1. NO adsorbed on the Mo (321) facet: detailed balance with unit sticking on r2SCAN+rVV10//rev-vdW-DF2 (remark: the same calculation in rev-vdW-DF2 missed its lab check on binding energies; some starts fell apart, so it may be short-lived) log10 of the desorption rate constant in s⁻¹ at 200 °C -22.6, log10 of the desorption rate constant in s⁻¹ at 300 °C -15.7, log10 of the desorption rate constant in s⁻¹ at 400 °C -10.9